crystal; symmetry; system; theory; remark; result; experiment
intermetallic TiWAl₁₀; P312; -; PET-OMat-S (machine-learned potential); -; "shear modulus (Hill average) 76.31 GPa; Young's modulus (Hill average) 184.6 GPa; elastic constant C11 187.1 GPa; elastic constant C12 56.18 GPa; elastic constant C13 63.28 GPa; elastic constant C33 218.2 GPa"; -
lithium lutetium nickel germanide LiLuNiGe; F4̄3m; -; PET-OMat-S (machine-learned potential); -; "shear modulus (Hill average) 53.89 GPa; Young's modulus (Hill average) 135.6 GPa; elastic constant C11 155.4 GPa; elastic constant C12 62.25 GPa; elastic constant C44 59.39 GPa; Poisson's ratio (Hill average) 0.258"; -
Ti10Zn8GaGe; I4/mmm; -; PET-MAD-S 1.6 (machine-learned potential); -; "shear modulus (Hill average) 46.41 GPa; Young's modulus (Hill average) 121.9 GPa; elastic constant C11 151.2 GPa; elastic constant C12 65.10 GPa; elastic constant C13 100.1 GPa; elastic constant C33 156.4 GPa"; -
intermetallic Ta₂In; I4/mmm; -; PET-OMat-S (machine-learned potential); -; "shear modulus (Hill average) 70.78 GPa; Young's modulus (Hill average) 182.8 GPa; elastic constant C11 217.7 GPa; elastic constant C12 162.4 GPa; elastic constant C13 95.22 GPa; elastic constant C33 192.7 GPa"; -
strontium chloride SrCl₂; R3̄m; -; r2SCAN+D3(BJ); -; "shear modulus (Hill average) 8.02 GPa; Young's modulus (Hill average) 21.05 GPa; elastic constant C11 43.51 GPa; elastic constant C12 17.21 GPa; elastic constant C13 13.92 GPa"; SrCl2 (fluorite, Fm-3m): shear modulus = 16.1 GPa
ordered Cd₀.₂₅Zn₀.₇₅S; I4̄2m; -; PET-OMat-S (machine-learned potential); -; "shear modulus (Hill average) 29.31 GPa; Young's modulus (Hill average) 76.38 GPa; elastic constant C11 89.13 GPa; elastic constant C12 52.97 GPa; elastic constant C13 52.27 GPa; elastic constant C33 88.36 GPa"; -
intermetallic Ir₇Zn; Fm3̄m; -; HSE06; -; "shear modulus (Hill average) 204.9 GPa; Young's modulus (Hill average) 514.9 GPa; elastic constant C11 564.0 GPa; elastic constant C12 246.7 GPa; elastic constant C44 243.1 GPa; Poisson's ratio (Hill average) 0.257"; -
Mo2P; I4/mcm; -; PET-OMAD-S (machine-learned potential); -; "shear modulus (Hill average) 96.16 GPa; Young's modulus (Hill average) 256.1 GPa; elastic constant C11 440.1 GPa; elastic constant C12 211.4 GPa; elastic constant C13 182.3 GPa; elastic constant C33 304.9 GPa"; -
palladium iron boride PdFe₅B₂; Immm; -; MACE-MPA-0 (machine-learned potential); -; "shear modulus (Hill average) 65.12 GPa; Young's modulus (Hill average) 172.8 GPa; Poisson's ratio (Hill average) 0.327; longitudinal speed of sound in a polycrystal 5.673 km/s; transverse speed of sound in a polycrystal 2.878 km/s; elastic Debye temperature 435.1 K"; -
lithium niobium oxide LiNbO₃; R3m; -; r2SCAN; -; "shear modulus (Hill average) 27.88 GPa; Young's modulus (Hill average) 78.33 GPa; elastic constant C11 240.3 GPa; elastic constant C12 124.2 GPa; elastic constant C13 80.96 GPa"; LiNbO3 (R3c): shear modulus = 68 GPa, Young's modulus = 170 GPa
ordered Sn₀.₅Si₀.₅O₂; F4̄3m; -; rigid-ion Morse (force field); -; "shear modulus (Hill average) 23.36 GPa; Young's modulus (Hill average) 64.89 GPa; elastic constant C11 113.3 GPa; elastic constant C12 89.58 GPa; elastic constant C44 36.68 GPa; Poisson's ratio (Hill average) 0.389"; -
intermetallic Mo₁₂IrPt₃; Fm3̄; -; SevenNet-0 (machine-learned potential); -; "shear modulus (Hill average) 62.51 GPa; Young's modulus (Hill average) 174.4 GPa; elastic constant C11 482.9 GPa; elastic constant C12 174.9 GPa; elastic constant C44 30.61 GPa; Poisson's ratio (Hill average) 0.395"; -
intermetallic CrMnCu₆; P4/mmm; -; PET-OMat-S (machine-learned potential); not the ground state; "shear modulus (Hill average) 40.81 GPa; Young's modulus (Hill average) 109.5 GPa; elastic constant C11 140.9 GPa; elastic constant C12 106.7 GPa; elastic constant C13 100.5 GPa; elastic constant C33 142.4 GPa"; -
rubidium thallium indium chloride RbTlIn₂Cl₄; P2/m; -; r2SCAN; -; "shear modulus (Hill average) 6.10 GPa; Young's modulus (Hill average) 16.67 GPa; Poisson's ratio (Hill average) 0.366; longitudinal speed of sound in a polycrystal 2.662 km/s; transverse speed of sound in a polycrystal 1.222 km/s"; -
intermetallic MoCo₄Al₅; P4/mmm; -; PET-OMat-S (machine-learned potential); -; "shear modulus (Hill average) 90.02 GPa; Young's modulus (Hill average) 231.1 GPa; elastic constant C11 265.0 GPa; elastic constant C12 135.9 GPa; elastic constant C13 143.1 GPa; elastic constant C33 231.5 GPa"; -
Y3Co3In; Cmcm; -; MACE-MPA-0 (machine-learned potential); -; "shear modulus (Hill average) 33.46 GPa; Young's modulus (Hill average) 87.91 GPa; Poisson's ratio (Hill average) 0.314; longitudinal speed of sound in a polycrystal 4.335 km/s; transverse speed of sound in a polycrystal 2.259 km/s; elastic Debye temperature 276.3 K"; -
intermetallic PdIn; Pm3̄m; -; MACE-MPA-0 (machine-learned potential); -; "shear modulus (Hill average) 23.68 GPa; Young's modulus (Hill average) 66.06 GPa; elastic constant C11 116.9 GPa; elastic constant C12 98.41 GPa; elastic constant C44 43.61 GPa; Poisson's ratio (Hill average) 0.395"; -
intermetallic LaPt₄CuGa₂; C2/m; -; SevenNet-l3i5 (machine-learned potential); -; "shear modulus (Hill average) 16.51 GPa; Young's modulus (Hill average) 47.61 GPa; Poisson's ratio (Hill average) 0.442; longitudinal speed of sound in a polycrystal 3.452 km/s; transverse speed of sound in a polycrystal 1.116 km/s; elastic Debye temperature 145.5 K"; -
NbB3; R-3m; -; PET-OMat-S (machine-learned potential); -; "shear modulus (Hill average) 117.3 GPa; Young's modulus (Hill average) 304.7 GPa; elastic constant C11 434.1 GPa; elastic constant C12 100.9 GPa; elastic constant C13 180.6 GPa; elastic constant C33 505.8 GPa"; -
TaGaO2; R-3m; -; MACE-MPA-0 (machine-learned potential); -; "shear modulus (Hill average) 40.43 GPa; Young's modulus (Hill average) 103.1 GPa; elastic constant C11 189.1 GPa; elastic constant C12 110.4 GPa; elastic constant C13 10.08 GPa; elastic constant C33 113.4 GPa"; -
potassium calcium tantalum oxide KCaTa₂O₆; Fm3̄m; constrained to the KBaTa₂O₆ lattice; MACE-MPA-0 (machine-learned potential); -; "shear modulus (Hill average) 77.80 GPa; Young's modulus (Hill average) 197.4 GPa; elastic constant C11 290.7 GPa; elastic constant C12 68.26 GPa; elastic constant C44 61.04 GPa; Poisson's ratio (Hill average) 0.269"; -
Cd5SSeTe3; R3m; -; PET-MAD-S 1.6 (machine-learned potential); -; "shear modulus (Hill average) 13.59 GPa; Young's modulus (Hill average) 36.82 GPa; elastic constant C11 63.60 GPa; elastic constant C12 31.40 GPa; elastic constant C13 29.92 GPa; elastic constant C33 71.51 GPa"; -
titanium tungsten oxide TiWO₅; Pmc2₁; -; PBEsol; -; "shear modulus (Hill average) 15.56 GPa; Young's modulus (Hill average) 40.02 GPa; Poisson's ratio (Hill average) 0.286; longitudinal speed of sound in a polycrystal 3.340 km/s; transverse speed of sound in a polycrystal 1.828 km/s"; -
Sr5Bi2OSe; P4/mmm; -; SevenNet-0 (machine-learned potential); -; "shear modulus (Hill average) 8.64 GPa; Young's modulus (Hill average) 23.99 GPa; elastic constant C11 71.31 GPa; elastic constant C12 26.90 GPa; elastic constant C13 18.66 GPa; elastic constant C33 55.42 GPa"; -
cesium molybdenum iodide Cs₂MoI₆; P3̄m1; -; SevenNet-0 (machine-learned potential); -; "shear modulus (Hill average) 2.36 GPa; Young's modulus (Hill average) 6.36 GPa; elastic constant C11 14.03 GPa; elastic constant C12 6.61 GPa; elastic constant C13 3.59 GPa; elastic constant C33 9.31 GPa"; -
Al3BAs4; Cm; on the lattice of Ga3BAs4; SevenNet-l3i5+D3(BJ) (machine-learned potential); -; "shear modulus (Hill average) 33.82 GPa; Young's modulus (Hill average) 87.34 GPa; Poisson's ratio (Hill average) 0.291; longitudinal speed of sound in a polycrystal 5.296 km/s; transverse speed of sound in a polycrystal 2.873 km/s; elastic Debye temperature 352.6 K"; -
Sn₃Ge₂Si₇; P3m1; -; PET-OMat-S (machine-learned potential); -; "shear modulus (Hill average) 40.72 GPa; Young's modulus (Hill average) 100.5 GPa; elastic constant C11 121.3 GPa; elastic constant C12 35.75 GPa; elastic constant C13 30.26 GPa; elastic constant C33 131.4 GPa"; -
Cd₂Hg₂SeTe₃; P3m1; -; Stillinger-Weber (force field); -; "shear modulus (Hill average) 18.05 GPa; Young's modulus (Hill average) 47.69 GPa; elastic constant C11 70.42 GPa; elastic constant C12 33.69 GPa; elastic constant C13 29.86 GPa; elastic constant C33 72.47 GPa"; -
Ga3Se3S; R-3m; -; SevenNet-0 (machine-learned potential); -; "shear modulus (Hill average) 12.91 GPa; Young's modulus (Hill average) 35.82 GPa; elastic constant C11 74.28 GPa; elastic constant C12 41.42 GPa; elastic constant C13 37.10 GPa; elastic constant C33 98.41 GPa"; -
YPt2B2; Fddd; -; MACE-MPA-0 (machine-learned potential); doubtful: it relaxed to a cell whose proportions differ from the given one's by over 8%; "shear modulus (Hill average) 32.16 GPa; Young's modulus (Hill average) 90.16 GPa; Poisson's ratio (Hill average) 0.402; longitudinal speed of sound in a polycrystal 4.281 km/s; transverse speed of sound in a polycrystal 1.734 km/s; elastic Debye temperature 234.2 K"; -
hafnium titanium vanadium oxide Hf₂TiVO₈; C2/m; -; PET-OMat-S (machine-learned potential); -; "shear modulus (Hill average) 102.4 GPa; Young's modulus (Hill average) 264.5 GPa; Poisson's ratio (Hill average) 0.292; longitudinal speed of sound in a polycrystal 7.083 km/s; transverse speed of sound in a polycrystal 3.839 km/s; elastic Debye temperature 562.9 K"; -
SnSTe; F4̄3m; -; PET-OMAD-S (machine-learned potential); -; "shear modulus (Hill average) 12.88 GPa; Young's modulus (Hill average) 34.69 GPa; elastic constant C11 52.27 GPa; elastic constant C12 30.45 GPa; elastic constant C44 14.39 GPa; Poisson's ratio (Hill average) 0.347"; -